DFT results

formula; symmetry; system; functional; remark; result
monoclinic InSb2S4F; C2/m; hole carriers; HSE06+SOC; -; "Seebeck coefficient S at T = 600 K and doping concentration 1e+18 cm⁻³ 669 μV K⁻¹; Seebeck coefficient S at T = 600 K and doping concentration 1e+19 cm⁻³ 471 μV K⁻¹; Seebeck coefficient S at T = 600 K and doping concentration 1e+20 cm⁻³ 274 μV K⁻¹; Seebeck coefficient S at T = 600 K and doping concentration 1e+21 cm⁻³ 104 μV K⁻¹"
orthorhombic strontium metavanadate (SrV2O6); C222; hole carriers; HSE06+SOC; The holes are so heavy that they may hop rather than move in bands, which the calculation assumes; "Seebeck coefficient S at T = 600 K and doping concentration 1e+18 cm⁻³ 772 μV K⁻¹; Seebeck coefficient S at T = 600 K and doping concentration 1e+19 cm⁻³ 574 μV K⁻¹; Seebeck coefficient S at T = 600 K and doping concentration 1e+20 cm⁻³ 377 μV K⁻¹; Seebeck coefficient S at T = 600 K and doping concentration 1e+21 cm⁻³ 186 μV K⁻¹"
CaMg2(SO4)3; P63/m; electrons; HSE06+SOC; -; "Seebeck coefficient S at T = 600 K and doping concentration 1e+18 cm⁻³ -524 μV K⁻¹; Seebeck coefficient S at T = 600 K and doping concentration 1e+19 cm⁻³ -327 μV K⁻¹; Seebeck coefficient S at T = 600 K and doping concentration 1e+20 cm⁻³ -148 μV K⁻¹; Seebeck coefficient S at T = 600 K and doping concentration 1e+21 cm⁻³ -31 μV K⁻¹"
Sr2ZnSbP; P21/m; holes; HSE06+SOC; -; "Seebeck coefficient S at T = 600 K and doping concentration 1e+18 cm⁻³ 448 μV K⁻¹; Seebeck coefficient S at T = 600 K and doping concentration 1e+19 cm⁻³ 256 μV K⁻¹; Seebeck coefficient S at T = 600 K and doping concentration 1e+20 cm⁻³ 101 μV K⁻¹"
2H-YCuO2; P63/mmc; hole carriers; r2SCAN+SOC; -; "Seebeck coefficient S at T = 600 K and doping concentration 1e+18 cm⁻³ 866 μV K⁻¹; Seebeck coefficient S at T = 600 K and doping concentration 1e+19 cm⁻³ 668 μV K⁻¹; Seebeck coefficient S at T = 600 K and doping concentration 1e+20 cm⁻³ 469 μV K⁻¹; Seebeck coefficient S at T = 600 K and doping concentration 1e+21 cm⁻³ 270 μV K⁻¹"
Na3AgS2; Ibam; electrons; r2SCAN+SOC; -; "Seebeck coefficient S at T = 600 K and doping concentration 1e+18 cm⁻³ -472 μV K⁻¹; Seebeck coefficient S at T = 600 K and doping concentration 1e+19 cm⁻³ -278 μV K⁻¹; Seebeck coefficient S at T = 600 K and doping concentration 1e+20 cm⁻³ -110 μV K⁻¹"
γ-tin(II) fluoride; -; electron transport; HSE06+SOC; -; "Seebeck coefficient S at T = 600 K and doping concentration 1e+18 cm⁻³ -640 μV K⁻¹; Seebeck coefficient S at T = 600 K and doping concentration 1e+19 cm⁻³ -442 μV K⁻¹; Seebeck coefficient S at T = 600 K and doping concentration 1e+20 cm⁻³ -252 μV K⁻¹; Seebeck coefficient S at T = 600 K and doping concentration 1e+21 cm⁻³ -108 μV K⁻¹"
rhombohedral Sr2Ti7O16; R-3; electron transport; HSE06+SOC; The electrons are so heavy that they may hop rather than move in bands, which the calculation assumes; "Seebeck coefficient S at T = 600 K and doping concentration 1e+18 cm⁻³ -860 μV K⁻¹; Seebeck coefficient S at T = 600 K and doping concentration 1e+19 cm⁻³ -662 μV K⁻¹; Seebeck coefficient S at T = 600 K and doping concentration 1e+20 cm⁻³ -464 μV K⁻¹; Seebeck coefficient S at T = 600 K and doping concentration 1e+21 cm⁻³ -264 μV K⁻¹"
BaCa2MgSi2O8; P-3; electrons; HSE06+SOC; -; "Seebeck coefficient S at T = 600 K and doping concentration 1e+18 cm⁻³ -471 μV K⁻¹; Seebeck coefficient S at T = 600 K and doping concentration 1e+19 cm⁻³ -276 μV K⁻¹; Seebeck coefficient S at T = 600 K and doping concentration 1e+20 cm⁻³ -111 μV K⁻¹"
orthorhombic Sn3GeO8; Immm; hole carriers; r2SCAN+SOC; -; "Seebeck coefficient S at T = 600 K and doping concentration 1e+18 cm⁻³ 641 μV K⁻¹; Seebeck coefficient S at T = 600 K and doping concentration 1e+19 cm⁻³ 443 μV K⁻¹; Seebeck coefficient S at T = 600 K and doping concentration 1e+20 cm⁻³ 251 μV K⁻¹; Seebeck coefficient S at T = 600 K and doping concentration 1e+21 cm⁻³ 98 μV K⁻¹"
ZrMo2O8; Pmn21; holes; HSE06+SOC; -; "Seebeck coefficient S at T = 600 K and doping concentration 1e+18 cm⁻³ 779 μV K⁻¹; Seebeck coefficient S at T = 600 K and doping concentration 1e+19 cm⁻³ 581 μV K⁻¹; Seebeck coefficient S at T = 600 K and doping concentration 1e+20 cm⁻³ 382 μV K⁻¹; Seebeck coefficient S at T = 600 K and doping concentration 1e+21 cm⁻³ 187 μV K⁻¹"
tetragonal BiOS; I4/mmm; hole carriers; HSE06+SOC; -; "Seebeck coefficient S at T = 600 K and doping concentration 1e+18 cm⁻³ 733 μV K⁻¹; Seebeck coefficient S at T = 600 K and doping concentration 1e+19 cm⁻³ 536 μV K⁻¹; Seebeck coefficient S at T = 600 K and doping concentration 1e+20 cm⁻³ 338 μV K⁻¹; Seebeck coefficient S at T = 600 K and doping concentration 1e+21 cm⁻³ 142 μV K⁻¹"
cubic Tl3NbS4; I-43m; hole carriers; r2SCAN+SOC; -; "Seebeck coefficient S at T = 600 K and doping concentration 1e+18 cm⁻³ 730 μV K⁻¹; Seebeck coefficient S at T = 600 K and doping concentration 1e+19 cm⁻³ 532 μV K⁻¹; Seebeck coefficient S at T = 600 K and doping concentration 1e+20 cm⁻³ 335 μV K⁻¹; Seebeck coefficient S at T = 600 K and doping concentration 1e+21 cm⁻³ 144 μV K⁻¹"
tetragonal gold monoiodide (AuI); P42/ncm; hole carriers; HSE06+SOC; -; "Seebeck coefficient S at T = 600 K and doping concentration 1e+18 cm⁻³ 492 μV K⁻¹; Seebeck coefficient S at T = 600 K and doping concentration 1e+19 cm⁻³ 298 μV K⁻¹; Seebeck coefficient S at T = 600 K and doping concentration 1e+20 cm⁻³ 129 μV K⁻¹; Seebeck coefficient S at T = 600 K and doping concentration 1e+21 cm⁻³ 75 μV K⁻¹"
rhombohedral Ba3Al3P5; R-3c; electron transport; hybrid DFT (HSE06); -; "Seebeck coefficient S at T = 600 K and doping concentration 1e+18 cm⁻³ -672 μV K⁻¹; Seebeck coefficient S at T = 600 K and doping concentration 1e+19 cm⁻³ -474 μV K⁻¹; Seebeck coefficient S at T = 600 K and doping concentration 1e+20 cm⁻³ -276 μV K⁻¹; Seebeck coefficient S at T = 600 K and doping concentration 1e+21 cm⁻³ -87 μV K⁻¹"
Ag3PO4; C2/c; holes; HSE06+SOC; -; "Seebeck coefficient S at T = 600 K and doping concentration 1e+18 cm⁻³ 699 μV K⁻¹; Seebeck coefficient S at T = 600 K and doping concentration 1e+19 cm⁻³ 501 μV K⁻¹; Seebeck coefficient S at T = 600 K and doping concentration 1e+20 cm⁻³ 304 μV K⁻¹; Seebeck coefficient S at T = 600 K and doping concentration 1e+21 cm⁻³ 120 μV K⁻¹"